First-principles data

a-Al2HfO5, Cu substituting for Al (Cu_{Al}), site-mean value, Fermi energy at the valence band edge, chemical potentials from face-centered cubic copper and face-centered cubic aluminum | r²SCAN (remark: the same calculation in HSE06 failed its lab check; a learned potential made the glass) | formation energy (charge +1): 7.11 eV | formation energy (charge 0): 7.25 eV | formation energy (charge -1): 8.28 eV | formation energy (charge -2): 11.28 eV
a-Nb2O5, interstitial Ni (Ni_{i}), mean value across sites, Fermi level pinned to the valence band edge, Ni reservoir: fcc metal | r²SCAN (remark: the same calculation in HSE06 failed its lab check; a learned potential made the glass) | formation energy (charge +4): -5.30 eV
a-Ga2O3, Cu substituting for Ga (Cu_{Ga}), site-averaged, E_F at VBM, μ from fcc Cu and α-Ga | r²SCAN (remark: the same calculation in HSE06 failed its lab check; a learned potential made the glass) | formation energy (charge 0): 4.19 eV | formation energy (charge -1): 5.38 eV | formation energy (charge -2): 8.44 eV
a-AlN, Se substituting for Al (Se_{Al}), averaged over sites, E_F = E_VBM, μ_Se from trigonal Se, μ_Al from fcc Al | r²SCAN (remark: the same calculation in HSE06 failed its lab check in oxides; a learned potential made the glass) | formation energy (charge +3): 6.07 eV | formation energy (charge +2): 5.72 eV | formation energy (charge +1): 5.40 eV | formation energy (charge 0): 6.21 eV
a-HfO2, Pd substituting for Hf (Pd_{Hf}), site-mean value, Fermi energy at the valence band edge, chemical potentials from face-centered cubic palladium and hexagonal close-packed hafnium | r²SCAN (remark: the same calculation in HSE06 failed its lab check; a learned potential made the glass) | formation energy (charge -1): 11.98 eV | formation energy (charge -2): 13.34 eV | formation energy (charge -3): 16.06 eV | formation energy (charge -4): 18.92 eV